First-principles data

PBEsol, on the structure from r2SCANh predicts that anti-K2NiF4-type Ca₄As₂O has an ε_∞ (PBEsol) of 8.16.